DFT results

bare molybdenum(110), reaction MoOF4 → MoF4* + O* at a full inhibitor layer of butanethiol (bound by BuSH → C4H9S* + ½ H2; 5.9 per nm²), less one molecule per cell,, 1.54 nm² supercell, gas pressure 10 Pa by transition-state theory on optB88-vdW//r2SCAN+rVV10 (remark: not checked against measurements; from a constrained structure, not a true saddle; the adsorbed precursor is ionized, so this holds only at about one per cell; the inhibitors move aside, over an unknown barrier; the rate leaves out the wait in a deeper state, so may be far too fast; the top may be a constrained point on the way into the layer; with estimated vibrations) → log10 of the net rate per site in s⁻¹ at 250 °C, ignoring competing reactions 4.2, log10 of the net rate per site in s⁻¹ at 400 °C, ignoring competing reactions 4.2, log10 of the net rate per site in s⁻¹ at 550 °C, ignoring competing reactions 4.1
a-Si3N4 with an areal density of 4.3 per nm² for NH2 and 4.3 per nm² for NH, reaction N-H* + HfCl4 → N-HfCl3* + HCl at a full inhibitor layer of 2,2,6,6-tetramethyl-3,5-heptanedione (enol) (bound by Hthd + NH2* → C11H19O2* + NH3; 1.7 per nm²), less one molecule per cell,, 1.16 nm² supercell, gas pressure 10 Pa by transition-state theory on ωB97M-V//r2SCAN+rVV10 (remark: not checked against measurements; its edge-sharing tetrahedra may be unusually reactive; one patch of a glass that a learned potential made; the reference layer relaxed to a lower form; the slab has a lower form; with estimated vibrations) → log10 of the net rate per site in s⁻¹ at 150 °C, ignoring competing reactions -2.0, log10 of the net rate per site in s⁻¹ at 250 °C, ignoring competing reactions 0.9, log10 of the net rate per site in s⁻¹ at 350 °C, ignoring competing reactions 2.8
Si(100)-(2×1), with one H on each dimer atom, reaction Si-H* + MoO2Cl2 → Si-MoO2Cl* + HCl at a full inhibitor layer of butylphosphonic acid (bound by BuPO3H2 + H* → PC4H10O3* + H2; 5.1 per nm²), less one molecule per cell,, 1.18 nm² cell, gas at 10 Pa by transition-state theory on rev-vdW-DF2//r2SCAN+rVV10 (remark: not checked against measurements; a higher saddle may lie on the way; from a constrained structure, not a true saddle; the separated products may be too high; the true top may be higher; with estimated vibrations) → log10 of the net rate per site in s⁻¹ at 250 °C, ignoring competing reactions -21.2, log10 of the net rate per site in s⁻¹ at 400 °C, ignoring competing reactions -16.3, log10 of the net rate per site in s⁻¹ at 550 °C, ignoring competing reactions -13.2
bare W(110), reaction Zr(NMe2)4 → C8H23N4Zr* + H* (by C-H scission; Zr(NMe2)4 = tetrakis(dimethylamido)zirconium) at a full inhibitor layer of acetic acid (bound by AcOH → C2H3O2* + ½ H2; 7.4 per nm²), less one molecule per cell,, 1.48 nm² cell, gas at 10 Pa by transition-state theory on r2SCAN+rVV10 (remark: not checked against measurements; a product has no bond to the surface, and might desorb; an unconfirmed saddle; assumes that the H is carried off; with estimated vibrations) → log10 of the net rate per site in s⁻¹ at 150 °C, ignoring competing reactions -22.9, log10 of the net rate per site in s⁻¹ at 250 °C, ignoring competing reactions -19.9, log10 of the net rate per site in s⁻¹ at 350 °C, ignoring competing reactions -17.8
non-crystalline HfO2 with 6.7 surface OH groups per square nanometer, reaction GaMe3 → GaMe2* + Me* (GaMe3 = trimethylgallium), 1.19 nm² supercell, gas pressure 10 Pa by transition-state theory on ωB97M-V//r2SCAN+rVV10 (remark: r2SCAN+rVV10 missed its lab check on sticking probabilities; one patch of a glass that a learned potential made; the product can fall back, so it assumes a further step that takes 1 s; with estimated vibrations) → log10 of the net rate per site in s⁻¹ at 150 °C, ignoring competing reactions -4.5, log10 of the net rate per site in s⁻¹ at 250 °C, ignoring competing reactions -6.5, log10 of the net rate per site in s⁻¹ at 350 °C, ignoring competing reactions -7.8, log10 of the net rate per site in s⁻¹ at 450 °C, ignoring competing reactions -8.8
TiN(100) (clean surface), reaction Mo(cht)(CO)3 → Mo(cht)(CO)2* + CO* (Mo(cht)(CO)3 = tricarbonyl(cycloheptatriene)molybdenum), 1.16 nm² supercell, gas pressure 10 Pa by transition-state theory on r2SCAN+rVV10 (remark: this method missed its lab check on sticking probabilities; the adsorbed molecule has a nearly broken bond; the product can fall back, so it assumes a further step that takes 1 s) → log10 of the net rate per site in s⁻¹ at 150 °C, ignoring competing reactions -2.6, log10 of the net rate per site in s⁻¹ at 250 °C, ignoring competing reactions 0.3, log10 of the net rate per site in s⁻¹ at 350 °C, ignoring competing reactions 2.1, log10 of the net rate per site in s⁻¹ at 450 °C, ignoring competing reactions 2.4
amorphous Ta2O5 with 4.7 OH per nm², reaction Ru(dmbd)(CO)3 → Ru(dmbd)(CO)2* + CO (Ru(dmbd)(CO)3 = tricarbonyl(2,3-dimethylbutadiene)ruthenium), 1.27 nm² cell, gas at 10 Pa by transition-state theory on HSE06-D3(BJ)//r2SCAN+rVV10 (remark: r2SCAN+rVV10 missed its lab check on sticking probabilities; one patch of a glass that a learned potential made; other bonds change too; the slab has a lower form) → log10 of the net rate per site in s⁻¹ at 150 °C, ignoring competing reactions -8.9, log10 of the net rate per site in s⁻¹ at 250 °C, ignoring competing reactions -6.8, log10 of the net rate per site in s⁻¹ at 350 °C, ignoring competing reactions -5.8, log10 of the net rate per site in s⁻¹ at 450 °C, ignoring competing reactions -5.1
pristine C54-TiSi2(001), reaction Si(nPr)(OMe)3 → C6H15O3Si* + H* (by C-H scission; Si(nPr)(OMe)3 = trimethoxy(propyl)silane), 1.57 nm² supercell, gas pressure 10 Pa by transition-state theory on optB88-vdW//r2SCAN+rVV10 (remark: r2SCAN+rVV10 missed its lab check on sticking probabilities; a lower, reacted state exists; assumes that the H is carried off; includes a rearrangement of the surface; the slab has a lower form; with estimated vibrations) → log10 of the net rate per site in s⁻¹ at 150 °C, ignoring competing reactions -1.9, log10 of the net rate per site in s⁻¹ at 250 °C, ignoring competing reactions 0.8, log10 of the net rate per site in s⁻¹ at 350 °C, ignoring competing reactions 2.4, log10 of the net rate per site in s⁻¹ at 450 °C, ignoring competing reactions 1.9
non-crystalline SiO2 with 4.1 surface OH groups per square nanometer, reaction O-H* + BuCHCH2 → O-(BuCHCH2·H)* (BuCHCH2 = 1-hexene), 1.45 nm² supercell, gas pressure 10 Pa by transition-state theory on HSE06-D3(BJ)//r2SCAN+rVV10 (remark: r2SCAN+rVV10 missed its lab check on sticking probabilities; a higher saddle may lie on the way; an unconfirmed saddle; an upper limit; from a constrained structure, not a true saddle; one patch of a glass that a learned potential made; the product can fall back, so it assumes a further step that takes 1 s; the slab has a lower form) → log10 of the net rate per site in s⁻¹ at 150 °C, ignoring competing reactions -10.5, log10 of the net rate per site in s⁻¹ at 250 °C, ignoring competing reactions -8.6, log10 of the net rate per site in s⁻¹ at 350 °C, ignoring competing reactions -7.3, log10 of the net rate per site in s⁻¹ at 450 °C, ignoring competing reactions -6.9
non-crystalline Al2O3 with 7.2 surface OH groups per square nanometer, reaction [C4H12NSi]* + Mo(C6H6)2 → [C4H12NSi]Mo(C6H6)* + C6H6 at a full inhibitor layer of bis(dimethylamino)dimethylsilane (bound by SiMe2(NMe2)2 + H* → SiC4H12N* + C2H7N; 1.8 per nm²), less one molecule per cell,, 1.11 nm² supercell, gas pressure 10 Pa by transition-state theory on rev-vdW-DF2//r2SCAN+rVV10 (remark: not checked against measurements; a structure isn't fully relaxed; an unconfirmed saddle; one patch of a glass that a learned potential made; the slab has a lower form; with estimated vibrations) → log10 of the net rate per site in s⁻¹ at 150 °C, ignoring competing reactions -23.6, log10 of the net rate per site in s⁻¹ at 250 °C, ignoring competing reactions -18.9, log10 of the net rate per site in s⁻¹ at 350 °C, ignoring competing reactions -15.7
Cu2O(100) with 5.6 bridging OH per nm² (a model of copper's native oxide), reaction Ru(EtCp)2 → C14H17Ru* + H* (by C-H scission, and then H2O leaves to the gas; Ru(EtCp)2 = bis(ethylcyclopentadienyl)ruthenium) at a full inhibitor layer of acetylacetone (enol) (bound by Hacac + OH* → C5H7O2* + H2O; 2.8 per nm²), less one molecule per cell,, 1.43 nm² cell, gas at 10 Pa by transition-state theory on optB88-vdW//r2SCAN+rVV10 (remark: not checked against measurements; with estimated vibrations) → log10 of the net rate per site in s⁻¹ at 150 °C, ignoring competing reactions -5.5, log10 of the net rate per site in s⁻¹ at 250 °C, ignoring competing reactions -4.7, log10 of the net rate per site in s⁻¹ at 350 °C, ignoring competing reactions -4.0
bare copper(111), reaction RuO4 → RuO3* + O* at a full inhibitor layer of (dimethylamino)dimethyl(octyl)silane (bound by SiMe2(nOct)(NMe2) → SiC12H28N* + ½ H2; 1.3 per nm²), 1.48 nm² supercell, gas pressure 10 Pa by transition-state theory on optB88-vdW//r2SCAN+rVV10 (remark: not checked against measurements; the product can fall back, so it assumes a further step that takes 1 s; with estimated vibrations) → log10 of the net rate per site in s⁻¹ at 150 °C, ignoring competing reactions -9.6, log10 of the net rate per site in s⁻¹ at 250 °C, ignoring competing reactions -7.7, log10 of the net rate per site in s⁻¹ at 350 °C, ignoring competing reactions -6.3